First-principles data

| formula | symmetry | case | method | remark | result | observed |
|---|---|---|---|---|---|---|
| Ga3InS2Se2 | No. 156 | - | HSEsol | - | calculated minimum direct band gap 1.721 eV | - |
| Ta2VMoP4 (tantalum vanadium molybdenum phosphide) | No. 6 | +2% strain applied along the [010] axis | PBE | - | lattice constant a 5.794 Å; unit-cell parameter b 3.378 Å; length of lattice vector c 6.294 Å; calculated density 8.528 g/cm3; average nearest-neighbor distance ⟨dNN⟩ 2.449 Å; shortest P nearest-neighbour distance 2.410 Å | - |
| PbGe | P63mc | +0.75% biaxial strain in the (11-20) plane | rVV10 | - | mean density of states in a window of roughly ±0.2 eV centred on EF 0.247 states/eV per atom; average vF 4.887 10⁵ m/s; ΔE vs. the undeformed cell 0.790 meV/atom; average in-plane stress (σxx + σyy)/2 (tensile > 0) 0.497 GPa | - |
| Eu2OTe | R-3m | - | PBE | doubtful | mean density of states in a window of roughly ±0.2 eV centred on EF 0.578 states/eV per atom; DOS spin polarization near EF 94.97 % | - |
| Nb2CrSi6 (niobium chromium silicide) | No. 21 | - | r²SCAN+rVV10 | doubtful: it includes the strain energy of another functional's geometry | formation energy per atom -0.39 eV/atom | - |
| Sc2GaN3 (scandium gallium nitride) | No. 164 | - | LDA | - | calculated minimum direct band gap 1.904 eV | - |
| hexagonal Li3Sb | P63/mmc | on the lattice of Li3Bi | PBE | - | calculated E_gap 0.56 eV | Li3Sb (hexagonal, P63/mmc): band gap 1.0 eV (n-type photocathode) |
| WC-type NNb | - | +1.5% equibiaxial strain in (11-20) | PBE | - | mean density of states in a window of roughly ±0.2 eV centred on EF 0.100 states/eV per atom; ΔE vs. the undeformed cell 10.23 meV/atom; average in-plane stress (σxx + σyy)/2 (tensile > 0) 10.08 GPa | - |